antifluorite Rb2Se [Fm-3m], (110) surface, 11.5 Å film by r²SCAN => CBM depth below vacuum 1.43 eV
(100) ordered InSe0.5S0.5 surface [No. 31], 8.1 Å film by AM05 => CBM depth below vacuum 4.42 eV
(100) GeSiSn surface [No. 44], 6.2 Å film, hydrogen-capped by PBEsol => CBM depth below vacuum 3.64 eV
(110) rock salt BaO surface, 11.7 Å film by HSE06@PBE => CBM depth below vacuum 0.96 eV [experiment: BaO (Fm-3m): electron affinity = 1 eV (single crystal, approximate value, optical)]